DFT results

Within r²SCAN+rVV10, TiN in Fm-3m, cubic (in the HfN lattice) is found to have a density of states N(E) averaged over approximately E_F ± 0.2 eV of 0.538 states/eV per atom and an average v_F of 5.885 10⁵ m/s.